Computed values

We ran HSE06 on the vacancy-Sn pair (V_Zn–Sn_Ga) in InGaZnO₄ (P2/m) (ordered cations, spin moment of 1 μB in the +2 charge state and 0 μB in the +1 charge state) (remark: one charge is never the lowest (negative U)) and found that its generalized coordinate change ΔQ, charge states +2/+1 is 3.15 amu^½ Å and its maximum displacement of any atom between the q = +2 and q = +1 geometries is 0.27 Å.
We ran BEEF-vdW on rescaled rev-vdW-DF2 geometries on Zr in place of one Si atom in the top plane of the Si-terminated TaSi2(10-12) surface (remark: the same calculation in rev-vdW-DF2 missed its lab check on pure metals) and found that its E_f(Zr_Si) with respect to solid Zr and Si is 0.87 eV and its segregation energy E_seg with respect to the same type of site at a depth of 4.2 Å (negative if this site is favoured) is -0.96 eV.
When the reaction SiH4* → SiH3* + H* on Si-terminated tetragonal MoSi2(112) precovered with 9.7 F per nm² (1.24 nm² cell) is calculated with rev-vdW-DF2 (remark: not checked against measurements; the surface itself rearranges; may include a further rebuilding of the surface), the ΔE_rxn (species adsorbed separately) is -0.01 eV.
We ran RPBE//rev-vdW-DF2 on the bond scission of adsorbed CHCCH(O)CHCCH that gives CHCCHCH(O)CC* and H* on rhodium (100) (remark: not checked against measurements) and found that its ΔE_rxn (species adsorbed separately) is 0.29 eV.
We ran r²SCAN on a Zn atom (bonded to 5 O; 3.21 Å from the defect) at an O vacancy (charge 0; the missing O was bonded to 1 Ga and 3 Zn; nearest metals Zn at 1.5 Å, Ga at 2.2 Å, Zn at 2.4 Å, Zn at 2.6 Å and Ga at 3.1 Å) in a-In–Ga–Zn–O with cation ratio In:Ga:Zn = 1:3:6 (remark: such values missed their lab check; a learned potential made the glass; it may ionize in a larger cell) and found that its nuclear quadrupole coupling constant C_Q of ⁶⁷Zn is 13.5 MHz and its EFG asymmetry parameter η is 0.65.
When a rutile-type TiO₂–HfO₂ superlattice with (100) interfaces (cation planes per layer: 7/1, stress-free, SG P2/m, axes: ideal rutile, single domain, const. strain, T = 0 K) is calculated with r2SCAN+rVV10 with PBEsol's Born charges and ε∞ (remark: this method missed its lab check; the rutile cell can't hold a distortion that may lower it; functionals disagree on whether it's polar; undoped rutile TiO2 comes out much too soft), the ⟨εs⟩ is 1920, the out-of-plane static dielectric constant is 140, the static dielectric constant along a is 140, the b-axis static k value is 205 and the static dielectric tensor component εcc is 5420.
When the reaction In* + 3 F* + 2 Htfac(g) → In vacancy + InF(tfac)2(g) + 2 HF(g) (tfac = trifluoroacetylacetonate) at a top In atom (originally bonded to 6 F) on InF3(01-12) (1.17 nm² cell) is calculated with ωB97M-V//r2SCAN+rVV10 (remark: r2SCAN+rVV10 missed its lab check on which materials etch), the energy change of the overall reaction per etched atom is 3.49 eV.
We ran r2SCAN on HSE06 geometries on the vacancy-P pair (V_C–P_Si) in 3C-SiC (3C polytype, charge +2, spin 1/2, about C3v symmetry, nucleus: C with 4 Si at 1.84 to 1.91 Å, 4.87 Å from the atom with the most spin, mean of 3 alike) and found that its site spin magnetisation (Voronoi-cell integration) is 0.032 electrons.
When the band of the C-C stretch of CH bonded to two C (the 2nd highest in wavenumber of 4 such; 2 modes per cell) at the reacting site after the step RuCp2 → Ru(C5H5)* + C5H5* on bare aluminum (111) substrate (cell area 1.1 nm²) is calculated with PBEsol (remark: the product may have lower forms), the mean bond distance of the stretching bonds is 1.420 Å.
When scission of a ring bond in cyclo[C(CH₂C)CHCHCHCH]*, yielding CHCHCHCHCCH₂C*, on Ir(100) is calculated with r2SCAN+rVV10//rev-vdW-DF2 (remark: not checked against measurements), the ΔE_rxn (species adsorbed separately) is 0.20 eV.
When an O vacancy near the interface of Al2SiO5 on GaN(0001) (1.1 Å into the amorphous Al2SiO5 from interface 2, the N face, (000-1), of GaN against Al2SiO5, total charge 0, reaction: among the atoms of the O vacancy + H2, a step that breaks Al-Si and H-H and forms Al-H, Al-H, Al-H, O-Si and Si-H) is calculated with r2SCAN + transition-state theory with a kT/h prefactor (remark: one path at one site in one model; a more direct path may be much lower; not checked against measurements), the log10(kf/s⁻¹) with zero-point energy correction at 125 °C is -11.1, the log10(kf/s⁻¹) with zero-point energy correction at 400 °C is -1.0, the decadic logarithm of the ZPVE-corrected rate constant of the reverse reaction in s⁻¹ at 125 °C is -12.5 and the decadic logarithm of the ZPVE-corrected rate constant of the reverse reaction in s⁻¹ at 400 °C is -1.9.
We ran r2SCAN+rVV10 on cubic zinc-blende AlN with 4.17% of the cations substituted by Sr and 4.17% by Ti (fully relaxed, single Al₄₄Sr₂Ti₂N₄₈ SQS) and found that its N effective coordination number is 3.8 and its average bond length lav of N is 1.900 Å.
We ran r2SCAN ΔSCF on r2SCAN+rVV10 geometries on a C atom (bonded to 3 H and N; one of 2 alike) of intact adsorbed AlH3(NEtMe2) on bare Cu(111) slab (1.14 nm⁻² coverage) (remark: its lab check passed, but had no case like this; at best metastable, as a reacted form is lower; the hole is probably overscreened in this small cell; a charge-transfer final state, so the main line may lie higher) and found that its C 1s binding energy (referenced to the Fermi level, calibrated to one measured line) is 287.15 eV.
We ran rev-vdW-DF2 on an ordered monolayer of the alcohol C18H38O (R-OH → RO* + H*, R = octadecyl, H* on a surface anion) on adsorbate-free MgO(100) (1-molecule cell, 3.79 molecules/nm²) (remark: this kind of calculation missed its lab check; such tilts were far too large; protons moved, so the layer isn't quite the equation's product) and found that its chain tilt angle from the surface normal is 48 °.
When the gas-phase dissociation Zr(OMe)4(NHMe2)⁺ (in loosely held pieces) → Zr(OMe)4⁺ + HNMe2 is calculated with ωB97M-V//ωB97X-D3(BJ) (remark: not checked against measurements; DFT may falsely share the charge between the ion's pieces), the ΔE_diss(0 K) is 1.94 eV.
When the Mg-Al pair (Mg_Ti–Al_Ti) in rutile (TiO₂) (charge 0, spin 1/2, about C1 symmetry, nucleus: O with 1 O at 1.33 Å, 1 Al at 2.04 Å and 1 Ti at 2.23 Å, with the most spin) is calculated with HSE06 (remark: a lower, rearranged state exists), the ¹⁷O principal hyperfine coupling constant (smallest in magnitude) is 38.6 MHz, the intermediate-magnitude principal value of the ¹⁷O hyperfine tensor is 42.1 MHz, the ¹⁷O A-tensor eigenvalue of largest magnitude is -215 MHz and the core correction A1c to the ¹⁷O Fermi-contact hyperfine coupling is 70.4 MHz.
When a top Ca atom (originally bonded to 5 O) carrying 2 Cl (the surface has 2 H on its O atoms) on bare CaO(100) (1.37 nm² cell) is calculated with r2SCAN+rVV10 (remark: a state may be metastable), the Bader charge on Ca is 1.57 e, the Σq_Bader over the ligands is -1.62 e, the outward displacement of the Ca atom is 0.32 Å, the smallest bond length linking the calcium atom to the surface is 2.30 Å and the CN of Ca to the surface (remaining bonds, excluding ligands) is 5.
We ran ωB97M-V//ωB97X-D3(BJ) on the gas-phase proton-transfer reaction NbCl₄F + HF → NbCl₃F₂ + HCl (remark: this method missed its lab check on activation energies) and found that its 298 K activation enthalpy for the singlet channel measured from the separated-reactant asymptote is -2.7 kJ/mol.
We ran binary-encounter-Bethe (BEB) theory on G0W0 levels//ωB97X-D3(BJ) on gaseous BCl3(PH3) (name: trichloro(phosphine)boron) (remark: not checked against measurements) and found that its 100 eV total electron ionisation (EI) cross-section is 16.4 Å², its 200 eV total electron ionisation (EI) cross-section is 12.4 Å², its 500 eV total electron ionisation (EI) cross-section is 7.03 Å² and its 1000 eV total electron ionisation (EI) cross-section is 4.19 Å².
We ran r²SCAN on an O atom (bonded to 2 In, 1 Ga and 1 Zn; to 1 In, 1 Ga and 1 Zn without the defect; 3.53 Å from the defect) at an O vacancy (charge 0; the missing O was bonded to 1 In, 1 Ga and 1 Zn; nearest metals Zn at 1.6 Å, Ga at 1.6 Å, In at 2.2 Å, Ga at 3.2 Å and Ga at 3.7 Å) in a-In–Ga–Zn–O with cation ratio In:Ga:Zn = 3:2:1 (remark: not checked against measurements; a learned potential made the glass; with the core hole its sign may differ) and found that its ΔEB(O 1s, initial state) with respect to the pristine-film O average is 0.46 eV and its O 1s binding energy shift in the initial-state approximation, relative to the same atom without the defect is 0.07 eV.
We ran r2SCAN+rVV10 on the reaction In-O + CH3OH → In-OCH3 + H-O of one molecule with one In-O bond in amorphous In2O3 (at one 2.05 Å bond picked as typical, with the attacked In bonded to 6 O, and the leaving O to 3 In at angles of 102° and 130° to the bond, before the molecule comes) (remark: a learned potential made the glass) and found that its net atomic charge on the attacked In (Bader) is 1.93 e and its Bader charge of the leaving oxygen is -1.28 e.
When a substitutional Re impurity at the Si site (Re_Si) in quartz (SiO₂) (P3₂21) (charge 0, spin 1/2, about C2 symmetry, nucleus: Si with 4 O at 1.60 to 1.63 Å, 3.13 Å from the atom with the most spin, mean of 2 alike) is calculated with PBEsol on HSE06 geometries (remark: the isotropic part lacks core polarization), the ²⁹Si isotropic hyperfine coupling constant is -5.41 MHz and the A_dip(²⁹Si) (A∥ = A_iso + 2A_dip) is -0.92 MHz.
When B-La co-doped wurtzite AlN with 4.17% B and 4.17% La on the cation sites (no applied stress, one quasirandom Al₄₄B₂La₂N₄₈ supercell, lowest-energy route found for polarity inversion of 48 f.u., path unconstrained) is calculated with r2SCAN+rVV10 (remark: not checked against measurements), the energy barrier for polarization reversal is 72.8 meV per formula unit.
We ran r²SCAN on Cr on Zn's site in Zn4SeS3 (P-43m) (an ordered alloy) and found that its QTAIM charge of the Cr atom with the defect in the +2 charge state is 1.40 e, its QTAIM charge of the Cr atom with the defect in the +1 charge state is 1.37 e, its QTAIM charge of the Cr atom with the defect in the 0 charge state is 1.19 e and its QTAIM charge of the Cr atom with the defect in the -1 charge state is 0.87 e.